r²SCAN+rVV10 predicts that Al$_2$O$_3$ (amorphous, initially bare) after O → S substitution at 2.7 nm⁻² (1.11 nm² cell) (remark: a rebuilt layer, which a real surface needn't reach; one patch of a glass that a learned potential made) has a HOMO level of the slab's upper half relative to vacuum of -7.08 eV and an E$_{LUMO}$ − E$_{vac}$ for the upper half of the slab of -3.62 eV.
HSE predicts that an Au-for-Si substitution (AuSi) in zinc-blende GeSi in F$\bar{4}$3m, No. 216 (an ordered alloy, charge 0, spin 1/2, about Cs symmetry, nucleus: Si with 4 Ge at 2.39 to 2.40 Å, 4.64 Å from the atom with the most spin, mean of 2 alike) (remark: not the lowest state that a search found; the ground state is unsure; sensitive to the k-mesh; rough, as it's sensitive to the k-mesh; the isotropic part lacks core polarization) has an isotropic HFCC of ²⁹Si of -13.8 MHz and a silicon-29 dipolar hyperfine coupling constant (A∥ − A$_{iso}$)/2 of -3.12 MHz.
r²SCAN+rVV10 gives the band of the C-H stretch of CH bonded to two C and two Ru (one mode per cell) at the reacting site before the step C5H5* → C5H4* + H* (earlier: Cp is adsorbed alone) on bare Ru(0001) (1.0 nm² cell) (remark: such values missed their lab check in r2SCAN+rVV10) a wave number (harmonic) of 3113 cm⁻¹, a Morse-corrected vibrational frequency of 2980 cm⁻¹ and a harmonic freq. (deuterated, H → D) of 2298 cm⁻¹.
ωB97M-V/SMD//B3LYP-D4 with no outer waters gives the aqueous conversion of [Cu(NH3)4(H2O)]³⁺ (square pyramidal, singlet) to [Cu(NH3)4(H2O)2]³⁺ (octahedral, singlet) (balanced by liquid water) (remark: not checked against measurements) a standard ΔG at 25 °C of -5.7 kJ/mol.
rev-vdW-DF2 predicts that the transition-state structure for O diffusing into the Cu(111) slab (the most weakly bound atom of an adsorbed layer of 5.9 O atoms/nm² (3 per cell), with the others left on the surface, between its most stable site up to 2.15 Å deep and that 2.15 to 4.3 Å deep) (remark: the saddle leads to a state with another adatom moved) has a greatest distance moved by a host atom under the combined influence of the cell's O atoms of 1.24 Å and an energy needed to deform the host lattice to accommodate all O atoms in the cell of 2.48 eV.
rev-vdW-DF2 gives an ordered monolayer of the phosphonic acid C6H6F9O3P (R-PO(OH)2 → RPO3H* + H*, R = 1H,1H,2H,2H-perfluorohexyl, H* on a surface anion) on bare wurtzite ZnO(10-10) (2.98 molecules per nm², 1 per cell) (remark: this kind of calculation missed its lab check; such tilts were far too large) a tail-group tilt (from surface normal) of 48 °.
r²SCAN gives interstitial H in amorphous In-Si-Zn oxide (In:Si:Zn = 3:1:2) (145-atom sample no. 4) (remark: a learned potential made the glass; the activation energy is too high, to judge by measurements on In-Ga-Zn oxides) an activation energy for long-range migration out of the deepest trap site, charge +1 of 1.17 eV.
harmonic transition-state theory on RPBE//rev-vdW-DF2 gives the reaction Si2Cl6* → SiCl2SiCl3* + Cl* on Si-terminated CoSi2(111) precovered with 0.7 iPr-dad per nm² (1.49 nm² cell, iPr-dad: 1,4-diisopropyl-1,4-diazabutadiene) (remark: may be too fast, as any rise to the separated fragments isn't counted; the reactant is unbound in this method, so this means little) a log₁₀ of the forward rate constant k$_f$ (s⁻¹) at 200 °C of -5.0, a log₁₀ of the forward rate constant k$_f$ (s⁻¹) at 300 °C of -2.0 and a log₁₀ of the forward rate constant k$_f$ (s⁻¹) at 400 °C of 0.0.
DFT-LDA predicts that rutile TiO2 with 1 In for Ti and 1 Cl for O in 16 formula units (lowest arrangement found, stress-free, space group Cm, the ideal rutile cell's axes a ≤ b) (remark: the same calculation in r2SCAN+rVV10 missed its lab check; the rutile cell can't hold a distortion that may lower it; the cell is polar, so this may be a frozen ferroelectric's response; undoped rutile TiO2 comes out much too soft) has a soft-mode frequency along the a axis of 145 cm⁻¹, a frequency of the b-polarised soft phonon of 101 cm⁻¹, a soft-mode frequency along the c axis of 49 cm⁻¹, a relative contribution of the soft mode to the lattice dielectric constant along a of 0.11, a fraction of the b-axis ionic permittivity due to the soft mode of 0.14 and a c-axis soft-mode contribution normalized to the c-axis ionic dielectric constant of 0.66.
PBE0-D3(BJ)//ωB97X-D3(BJ) gives gas-phase ZrCl$_3$(hmds) → ZrCl$_3$ + hmds (hmds: bis(trimethylsilyl)amido) (remark: not checked against measurements) a bond dissociation energy (BDE) at 0 K of 4.58 eV.
rev-vdW-DF2 gives the band of the Ga-O stretch of OH bonded to Ga (one mode per cell) at the reacting site before the step O-H* + O-SiMe2(NMe2)* → (O)2SiMe2* + HNMe2 (earlier: SiMe2(NMe2)2 binds at O-H and loses NMe2 as HNMe2) on amorphous InGaZnO4 with 6.9 OH per nm² (1.2 nm² cell) (remark: not checked against measurements; one small patch, and a learned potential made the glass) an I$_{IR}$ per cell (E ⊥ surface) of 0.2 km/mol.
B2GP-PLYP-D3(BJ)//ωB97X-D3(BJ) gives the gas-phase dissociative ionization e⁻ + CoCl2(thf) → CoCl2 + THF⁺ + 2 e⁻ (thf: tetrahydrofuran) (remark: not checked against measurements) a thermodynamic threshold energy at 0 K of 10.40 eV.